[HISS] AlAg8(100) surface (I4/mmm, no. 139), 4.3 Å thick layer: calculated band gap = 0.0 eV
[GGA-PBEsol] Fe4CoAl (P4/mmm), neutral Fe-on-Al antisite, 24-atom cell, from the pure elements: formation energy = 0.6 eV
[GGA-PBEsol] Mo2W2Ta3(010) surface (P-1, no. 2), 11.9 Å thick layer: surface energy = 3.4 J/m²
[GAM] Ag2SbBS4 (Pmn2_1, no. 31), neutral boron vacancy, 32-atom cell, chemical potentials of the pure elements (remark: doubtful: it includes the strain energy of another functional's geometry): formation energy = 1.5 eV
[GGA-PBEsol] HgSb2(110) surface (I4_1/amd, no. 141), 10.3 Å thick layer: work function = 4.4 eV
[GGA-PBEsol] InScO(11-20) surface (R-3m, no. 166), 10.3 Å thick layer: surface energy = 0.9 J/m²
[WC] Pd2SrBaP2 (P-3m1, no. 164): density of states within about 0.4 eV of the Fermi level = 0.582 states/eV per atom
[r²SCAN] Al6Cu2AgNi(010) surface (Cm, no. 8), 4.1 Å thick layer: mean distance to the nearest neighbour = 2.460 Å, distance between the film's outermost nuclei = 2.651 Å, shortest distance between two atoms = 2.396 Å
[r2SCAN-L] Al4Pd3PtLa2 (P-4m2, no. 115), substitutional gallium impurity at the aluminum site (site 2 of 3), site fraction 1/16: density of states within about 0.4 eV of the Fermi level = 0.719 states/eV per atom
[TM] Sc6TeO12(10-11) surface (R-3, no. 148), 11.8 Å thick layer (remark: doubtful: the result may have an error that comes from the set-up or the analysis): electron affinity = 3.4 eV
[r²SCAN] RbBrF (I4/mmm, no. 139): bulk modulus = 23 GPa
[GGA-PBEsol] BiAgBaS3(001) surface (P2_1/m, no. 11), 8.8 Å thick layer: calculated band gap = 1.8 eV
[LDA] CoCr2C(100) surface (Pnma, no. 62), 7.7 Å thick layer (remark: doubtful): work function = 5.1 eV
[r2SCAN+D3(BJ)] stishovite (SiO2): formation energy = -2.9 eV per atom [experimental value: formation enthalpy = -874.4 kJ/mol, or -3.0207 eV/atom (stishovite, 298 K)]
[GGA-PBEsol] Au2KCs3P2 (Pm, no. 6), neutral phosphorus vacancy (site 1 of 2), 32-atom cell, chemical potentials of the pure elements: formation energy = 2.5 eV
[r2SCAN+D3(BJ)-ATM] InCu2Mg(11-20) surface (P6_3/mmc, no. 194), 10.9 Å thick layer: surface energy = 1.3 J/m²
[GGA-PBEsol] CoCr5(100) surface (Cmmm, no. 65), 5.9 Å thick layer (remark: doubtful): density of states within about 0.2 eV of the Fermi level = 1.160 states/eV per atom, spin polarisation near the Fermi level = 14.88 %, largest spin moment on one atom = 1.692 μB
[HSE06] Ni2RuW (P4/mmm, no. 123): density of states within about 0.4 eV of the Fermi level = 0.511 states/eV per atom
[HSEsol+SOC] AlGaAu2Ca, (100) slab, ≈8 Å thick, Al → Zn substitution at the outermost Al sites: work function = 3.8 eV
[GGA-PBEsol] CoZrHfSi2 (C2/m, no. 12): density of states within about 0.4 eV of the Fermi level = 0.614 states/eV per atom
[HSE12] KFeFCl2 (P4/mmm): calculated gap between filled and empty levels = 5.076 eV, largest spin moment on one atom = 3.682 μB
[PBEsol+DMFT] AlNi5Pt6(100) surface (C2/m, no. 12), 12.9 Å thick layer: largest lasting moment of a d shell in the paramagnet = 0.527 μB, largest instantaneous moment of a d shell = 1.069 μB, mass enhancement of the quasiparticles = 2.006
[AM05] Fr2NaTlF6 (Fm-3m), O substituting for F, 16.7% O: net spin moment of the cell = 1 μB, largest spin moment on one atom = 0.767 μB
[PET-MAD-S 1.6+D3(BJ) (machine-learned potential)] GaLaSe2 (Pm, no. 6): bulk modulus = 60 GPa